## Gd3In in No. 221
r²SCAN results
ħω_p: 3.02 eV
√⟨v_F²⟩: 3.64 ×10⁵ m/s
ρλ: 21.3 ×10⁻¹⁶ Ω m²
spin polarization of the current: 39 %

## Y3PdPt2In2Sn in No. 38
r²SCAN results
elastic constant C44: 52.3 GPa
elastic constant C55: 63.5 GPa
elastic constant C66: 61.2 GPa

## C5H10 in No. 14
r2SCAN+rVV10 results
electron effective mass at 10° from the a axis: 0.94 m_e
electron effective mass me* at 10° from the (001) normal: 1.3 m_e
effective mass of electrons along the crystallographic b axis: 1.8 m_e

## Li2SrGeO2S2 in No. 5
r²SCAN results
CBM effective mass: 0.46 m_e

## Nb3Mn2Al3 in No. 71
r²SCAN results
remark: metallic, and in good metals electrons carry most of the heat
Pugh ratio (K/G): 2.40
longitudinal wave velocity: 5.58 km s⁻¹
transverse sound velocity: 2.89 km s⁻¹
average speed of sound: 3.23 km s⁻¹
ΘD: 383 K
minimum lattice thermal conductivity: 1.0 W/mK

## RbZnInCl6 in No. 163
r2SCAN+rVV10 results
minimum Zn–Cl interatomic distance: 2.46 Å
minimum In–Cl interatomic distance: 2.52 Å
minimum Rb–Cl interatomic distance: 3.23 Å

## NaTlFe2Br8 in No. 12
r2SCAN+U+rVV10 results
E above hull: 42 meV/atom
density: 4.06 g/cm³
SOC-corrected formation energy: -0.852 eV/atom

## RbKTcCl6 in P-31c
r2SCAN+rVV10 results
average on-site plus induced spin moment μs per Tc: 3 Bohr magnetons

## RbGeH2 in C2
r2SCAN + SOC results
valence-band spin-splitting energy: 0.00 meV
valence-band spin-splitting coefficient α: 0.08 eV Å
conduction band spin-splitting energy: 12 meV

## LaEuGe2O7 in No. 5
r²SCAN results
electric field gradient Vzz at La: 21.0 ×10²¹ V/m²
asymmetry parameter η of the La EFG tensor: 0.73
La quadrupolar coupling magnitude: 105 MHz
highest NQR transition frequency for La: 21.2 MHz
electric field gradient Vzz at Ge: 6.66 ×10²¹ V/m²
asymmetry parameter η of the Ge EFG tensor: 0.21

## Sc3Ni2 in No. 164
r²SCAN results
CIE L*: 73
colour parameter a*: 2
yellowness (b*): 7
CIELAB chroma: 7

## Ba6As2NBr3 in C2/m
r2SCAN+rVV10 shifted to the HSE06 gap results
long-wavelength refractive index: 2.33
high-frequency dielectric constant: 5.45
n(589 nm): 2.72
long-wavelength Δn: 0.055
birefringence at a wavelength of 589 nm: 0.220
direct absorption edge (α = 1 μm⁻¹): 1.91 eV

## C24H22CoN8O4S2 in No. 2
r2SCAN+rVV10 results
E above hull: 212 meV/atom
cohesive energy: 5.03 eV/atom
density: 1.63 g/cm³

## C19H16CrO3Si in No. 2
r2SCAN+rVV10 results
E above hull: 338 meV/atom
cohesive energy: 5.15 eV/atom
density: 1.46 g/cm³

## Rb2AgF6 in No. 139
r²SCAN results
electric field gradient Vzz at Rb: 1.16 ×10²¹ V/m²
asymmetry parameter η of the Rb EFG tensor: 0.00
Rb quadrupolar coupling magnitude: 3.75 MHz
highest NQR transition frequency for Rb: 1.88 MHz
electric field gradient Vzz at Ag: -18.5 ×10²¹ V/m²
asymmetry parameter η of the Ag EFG tensor: 0.00

## La3Tl2Sn5 in No. 65
r²SCAN results
ε′(633 nm): -9.1
imaginary part of the dielectric function at 633 nm: 21